- AlIn3As2Sb2(11-20) slab (P3m1), 4.4-Å-thick slab: GGA-PBEsol IP 5.27 eV
- RuLa3Te (C2/m): r2SCAN meta-GGA closest atom–atom distance 2.768 Å
- VMnRbBr6(11-20) slab (P312), 10.0-Å-thick slab: HSE06 hybrid DFT CBM depth below vacuum 5.18 eV
- PdSrGe3 (I4mm), point defect Cu_Pd, substituted fraction x = 1/5: HSE06 hybrid DFT DOS near EF (about ±0.4 eV) 0.273 states/eV per atom
- CoRhSr2Si2 (P-4m2): GGA-PBEsol formation energy from the elements -0.64 eV atom⁻¹
- WMoCrC3 (P3m1), (11-20) surface, 5.7 Å film: HSEsol calculated band gap 0.00 eV
- Cu8Au(1 0 1) slab (I4/mmm), 9.9-Å-thick slab: r2SCAN meta-GGA E_vac − EF 4.47 eV
- SiS2 (P21/c), point defect Pd_Si, substituted fraction x = 1/12: r2SCAN+D3(BJ) energy of substitution 3.45 eV
- SnSiO3 (R-3), point defect V_O×, 30-atom simulation cell, with respect to the elemental phases: MACE-MPA-0 (machine-learned potential) ΔEf 4.97 eV
- ZnSr2Ba2 (I4/mmm), point defect Ca_Ba, doped with 25% calcium: GGA-PBEsol DOS near EF (about ±0.4 eV) 1.130 states/eV per atom
- BiBaSe3 (P-1), point defect Te_Se (5-fold site), substituted fraction x = 1/18: r2SCAN meta-GGA a-axis length 5.849 Å, cell parameter along the b axis 8.257 Å, c 8.367 Å, mean dopant–neighbour distance over the 5 closest atoms 3.316 Å, ΔV/V (per-atom volumes) 1.543 %
- merenskyite (PdTe2), point defect Co_Pd, substituted fraction x = 1/9: r2SCAN meta-GGA energy of substitution 0.57 eV
- Rh5Nb(1 0 0) slab (Cmmm), 7.7-Å-thick slab: GGA-PBEsol DOS near EF (about ±0.2 eV) 1.349 states/eV per atom
- Zn4STe3 (P3m1), point defect Ga_Zn (site 4 of 4), substituted fraction x = 1/16: OFR2 (remark: doubtful: it includes the strain energy of another functional's geometry) energy of substitution 1.21 eV
- ZrScN (P3m1), point defect C_N, substituted fraction x = 1/9: OFR2 (remark: doubtful: it includes the strain energy of another functional's geometry) energy of substitution 2.17 eV
- Sn3AuNi(1 0 0) slab (P21/c), 13.1-Å-thick slab: DFT-LDA E_vac − EF 4.59 eV
- Mo3W2S9Se (Cm), 2D slab, 2 ML: HISS+SOC average electron effective mass 0.34 m_0
- PtIr2(1 0 0) slab (I4/mmm), 5.5-Å-thick slab: HSEsol+SOC (remark: doubtful: it includes the strain energy of another functional's geometry) surface energy 3.05 J/m²
- Sc6BSe5 (C2/m), neutral Se vacancy (site 3 of 3), 36-atom cell: r2SCAN+D3(BJ)-ATM DOS near EF (about ±0.4 eV) 0.444 states/eV per atom
- hexagonal RuScSi(10-10) slab, 17.8-Å-thick slab: r2SCAN+SOC (remark: doubtful: it includes the strain energy of another functional's geometry) surface energy 2.31 J/m²
- W3NbSe6Te2 (Pm), point defect Li_i×, calculated in a cell of 24 atoms: r2SCAN+rVV10 (remark: doubtful: the cells may differ in a second way, such as a distortion that only some of them made, so their differences needn't come from the stated change) DOS near EF (about ±0.4 eV) 0.199 states/eV per atom
- Ga3InTeSe3 (Cm), 2D slab, 1-layer-thick film: rVV10 average electron effective mass 0.15 m_0
- tetragonal YC2 (I4/mmm), point defect Hf_Y, substituted fraction x = 1/8: GGA-PBEsol DOS near EF (about ±0.4 eV) 0.255 states/eV per atom
- CoTi3Zr3Se2 (P-62m): GGA-PBEsol C33 233.1 GPa, C44 99.74 GPa, Poisson's ratio νH in the Hill approximation 0.267, longitudinal wave speed cL in a polycrystal 6.009 km s⁻¹, speed of sound (shear waves, polycrystal) 3.388 km s⁻¹, Debye temperature from elastic constants 438.3 K
- Rh5IrV2 (Amm2): r2SCAN meta-GGA formation energy from the elements -0.45 eV atom⁻¹
- Au3In3S3TeSe2 (Cm): HSE06 hybrid DFT (remark: doubtful: this method may have relaxed the cell to another structure than the given one) formation energy from the elements -0.29 eV atom⁻¹
- ScSH(11-20) slab (P-6m2), 6.9-Å-thick slab: HSE03 calculated smallest direct gap 2.231 eV
- Al5PtRh4 (P4/mmm), point defect V_Rh× (site 1 of 2), calculated in a cell of 40 atoms: r2SCAN meta-GGA DOS near EF (about ±0.4 eV) 0.308 states/eV per atom
- SnCoAc2O6 (C2/m): r2SCAN+rVV10 (remark: not the ground state) largest local magnetic moment (spin contribution) 2.629 Bohr magnetons
- tetragonal perovskite SrCsCl3, point defect Br_Cl (2-fold site), substituted fraction x = 1/18: HSE06 hybrid DFT a-axis length 7.898 Å, c 5.821 Å, mean dopant–neighbour distance over the 2 closest atoms 3.016 Å, ΔV/V (per-atom volumes) 0.670 %
- HfZr3Ta2N6 (Cm), neutral Zr-on-Ta antisite (site 2 of 2), 36-atom cell, from the pure elements: PET-OMAD-S (machine-learned potential) ΔEf -1.23 eV
- Ti5Nb3C8 (R3m), point defect Sc_Ti (site 4 of 5), doped with 20% scandium: SG4 DOS near EF (about ±0.4 eV) 0.267 states/eV per atom